thermal Mo ALD on Mo(110) with [MoO₂(acac)2] as precursor and (CH₃)₃CNH₂ as co-reactant (doses: 10 Pa for 2 s then 100 Pa for 10 s, with 5 s purges, acac: acetylacetonate) was studied in a mean-field microkinetic model on optB88-vdW//rev-vdW-DF2 (worse than guessing on published processes) (remark: this model missed its lab check; the model has no sink for the precursor's carbon, so any that stays limits growth; no growth of Mo, with solid C favoured; that may be false, as this functional puts deposition too far uphill; not yet steady), where its net Mo GPC at 400 °C equals 0.0051 atoms/nm².